The reaction [C2H3O2]* + Ru(cymene)(chd) → [C2H3O2]Ru(cymene)* + chd (Ru(cymene)(chd) = (1,3-cyclohexadiene)(p-cymene)ruthenium) at a full inhibitor layer of acetic acid (bound by AcOH + OH* → C2H3O2* + H2O; 3.4 per nm²) on amorphous SiO2 with 4.1 OH/nm² (1.45 nm² supercell, gas pressure 10 Pa) was studied in transition-state theory on HSE06-D3(BJ)//r2SCAN+rVV10 (remark: not checked against measurements; from a constrained structure, not a true saddle; one patch of a glass that a learned potential made; the products lie above the transition state; the slab has a lower form; with estimated vibrations), where its activation energy for reaction out of the adsorbed state from the Arrhenius equation at 250 °C equals 3.17 eV, its log10(k/s⁻¹) from the adsorbed state at 250 °C equals -18.3 and its log10 of the fraction of impinging molecules that react at 250 °C equals -32.6.
Within transition-state theory on optB88-vdW//r2SCAN+rVV10, the reaction N-H* + Hf(MeCp)2Me(OMe) → N-Hf(MeCp)2(OMe)* + CH4 (Hf(MeCp)2Me(OMe) = methoxo(methyl)bis(methylcyclopentadienyl)hafnium) at a full inhibitor layer of acetic acid (bound by AcOH + NH2* → C2H3O2* + NH3; 4.3 per nm²), less one molecule per cell, on amorphous Si3N4 with 4.3 NH2 and 4.3 NH per nm² (1.16 nm² cell, gas at 10 Pa) (remark: not checked against measurements; a spectator ligand has slipped on or left its metal; its edge-sharing tetrahedra may be unusually reactive; one patch of a glass that a learned potential made; the slab has a lower form; with estimated vibrations) is found to have an activation energy for reaction out of the adsorbed state from the Arrhenius equation at 250 °C of 2.07 eV, a log10(k/s⁻¹) from the adsorbed state at 250 °C of -9.7, a log10 of the reverse rate constant in s⁻¹ at 250 °C of -7.4 and a log10 of the fraction of impinging molecules that react at 250 °C of -16.7.
Within transition-state theory on HSE06-D3(BJ)//r2SCAN+rVV10, the reaction [C3H7O]* + MoO2Cl2 → Cl* + [C3H7O]MoO2Cl at a full inhibitor layer of isopropanol (bound by iPrOH + OH* → C3H7O* + H2O; 3.6 per nm²), less one molecule per cell, on amorphous Al2O3 with 7.2 OH/nm² (1.11 nm² supercell, gas pressure 10 Pa) (remark: not checked against measurements; an unconfirmed saddle; one patch of a glass that a learned potential made; the slab has a lower form; with estimated vibrations) is found to have an activation energy for reaction out of the adsorbed state from the Arrhenius equation at 400 °C of 0.96 eV, a log10(k/s⁻¹) from the adsorbed state at 400 °C of 6.0, a log10 of the reverse rate constant in s⁻¹ at 400 °C of 9.0 and a log10 of the fraction of impinging molecules that react at 400 °C of -2.1.
Within transition-state theory on optB88-vdW//r2SCAN+rVV10, the reaction Hf(NO3)4 → Hf(NO3)3* + NO3* on amorphous HfO2 with 6.7 OH/nm² (1.19 nm² supercell, gas pressure 10 Pa) (remark: r2SCAN+rVV10 missed its lab check on sticking probabilities; a higher saddle may lie on the way; a lower, reacted state exists; one patch of a glass that a learned potential made) is found to have an activation energy for reaction out of the adsorbed state from the Arrhenius equation at 250 °C of 0.30 eV, a log10(k/s⁻¹) from the adsorbed state at 250 °C of 10.9, a log10 of the reverse rate constant in s⁻¹ at 250 °C of 8.1 and a log₁₀ of the forward reaction rate per surface site (s⁻¹) at 250 °C, back reaction ignored of 4.0.
The reaction aniline → NHPh* + H* (by N-H scission) on bare W(110) (1.13 nm² cell, gas at 10 Pa) was studied in transition-state theory on r2SCAN+rVV10 (remark: this method missed its lab check on sticking probabilities), where its activation energy for reaction out of the adsorbed state from the Arrhenius equation at 250 °C equals 0.76 eV, its log10 of the prefactor of the reaction from the adsorbed state in s⁻¹ at 250 °C equals 13.5, its log10(k/s⁻¹) from the adsorbed state at 250 °C equals 6.2, its log10 of the reverse rate constant in s⁻¹ at 250 °C equals 2.2 and its log10 of the fraction of impinging molecules that react at 250 °C equals 0.0.
The reaction Ru(dmbd)(CO)3 → Ru(dmbd)(CO)2* + CO* (Ru(dmbd)(CO)3 = tricarbonyl(2,3-dimethylbutadiene)ruthenium) on Ru(0001) + (2×2)-O_hcp at θ = 1/4 (1.01 nm² supercell, gas pressure 10 Pa) was studied in transition-state theory on r2SCAN+rVV10 (remark: this method missed its lab check on sticking probabilities), where its activation energy for reaction out of the adsorbed state from the Arrhenius equation at 250 °C equals 0.51 eV, its log10 of the prefactor of the reaction from the adsorbed state in s⁻¹ at 250 °C equals 13.1, its log10(k/s⁻¹) from the adsorbed state at 250 °C equals 8.2, its log10 of the reverse rate constant in s⁻¹ at 250 °C equals 6.7 and its log₁₀ of the forward reaction rate per surface site (s⁻¹) at 250 °C, back reaction ignored equals 4.1.